First-principles data

We ran HSE06 hybrid DFT on Hf4O in Pm-3m, cubic and found that its lowest ω_opt(Γ) (< 0 if imaginary) is 97.44 1/cm.
When Hf2Ru in P4/mmm, tetragonal (on the lattice of Ta2Ru) is calculated with SevenNet-l3i5 (machine-learned potential), the lowest ω_opt(Γ) (< 0 if imaginary) is 51.73 1/cm.
When IrPdO4 in Cmmm, orthorhombic (+1.5% biaxial strain in the (001) plane) is calculated with SevenNet-0 (machine-learned potential), the lowest ω_opt(Γ) (< 0 if imaginary) is 91.72 1/cm.
We ran r2SCAN meta-GGA on Hg3MgSe2Te2 in R3m, rhombohedral and found that its lowest ω_opt(Γ) (< 0 if imaginary) is 16.37 1/cm.
When NaLaIn2I6 in R3 is calculated with DFT (PBEsol), the lowest ω_opt(Γ) (< 0 if imaginary) is 24.63 1/cm, the mean high-frequency relative permittivity is 4.826 and the directionally averaged long-wavelength refractive index is 2.197.
When Ba3SSe2 in Immm is calculated with r2SCAN meta-GGA, the lowest ω_opt(Γ) (< 0 if imaginary) is 68.40 1/cm, the average lattice thermal conductivity at 300 K is 4.824 W/m-K and the orientation-averaged phonon thermal conductivity at 300 K for isotopically pure material is 4.872 W/m-K.
When SbRuF6 in R-3, rhombohedral is calculated with PET-OMat-S (machine-learned potential), the lowest ω_opt(Γ) (< 0 if imaginary) is 87.51 1/cm.
We ran HISS on Nb2RuAg in P4/mmm, tetragonal (on the lattice of Nb2RuNi) and found that its lowest ω_opt(Γ) (< 0 if imaginary) is 170.6 1/cm.